a single Cr adatom on Os(0001) | r2SCAN+rVV10 (remark: functionals disagree on its spin) | distance to the nearest Os atom (at its lowest site) 2.55 Å | height above the clean surface's outermost atom (at its lowest site) 1.97 Å | Bader charge (at its lowest site) 0.71 e | magnitude of its Hirshfeld spin moment (at its lowest site) 3.83 μB | energy in the hcp hollow less that in the fcc hollow -0.173 eV